monoclinic Rb₃I₂ClF₆ (space group C2/m, #12) | PBEsol+D3(BJ) (remark: doubtful: it includes the strain energy of another functional's geometry) | mixing energy relative to RbClF₂ and RbIF₂ in the R-3m structure: 3.618 meV per atom